Calculated properties

Compound	Symmetry	Case	Functional	Nuclear quadrupole coupling constant of ¹⁷O [MHz]	∫(ρ↑ − ρ↓) dV over the atom's Voronoi cell [electrons]
IGZO	P2/m, monoclinic	V_{Ga}-Sn_{In} associate, Ga and Zn ordered in rows, charge -1, spin 1/2, on the In site with 6 O at a mean 2.19 Å, about C1 symmetry, nucleus: O with 2 Zn at 1.97 to 1.98 Å and 1 Ga at 2.14 Å, with the most spin	r2SCAN on HSE06 geometries	-12.1	0.771